Compound	Symmetry	System	Method	Remark	Result
GaAl3P4	P-43m, #215	substitutional tantalum on the gallium site, ordered alloy	r²SCAN	-	Bader charge of the Ta atom (defect charge +2) 1.77 e; Bader charge of the Ta atom (defect charge +1) 1.61 e; Bader charge of the Ta atom (defect charge 0) 1.41 e
wurtzite BeO	-	tantalum in an interstitial position	r²SCAN	this charge state isn't settled; may be far off, from a poor partition	Bader charge of the Ta atom (defect charge +5) 2.94 e; Bader charge of the Ta atom (defect charge 0) 0.39 e; Bader charge of the Ta atom (defect charge -1) -0.71 e; Bader charge of the Ta atom (defect charge -2) -1.38 e; Bader charge of the Ta atom (defect charge -3) -2.06 e; Bader charge of the Ta atom (defect charge -5) -3.12 e
rhombohedral Bi2Se3	-	substitutional tantalum on the bismuth site	r2SCAN+rVV10	-	Bader charge of the Ta atom (defect charge +2) 1.95 e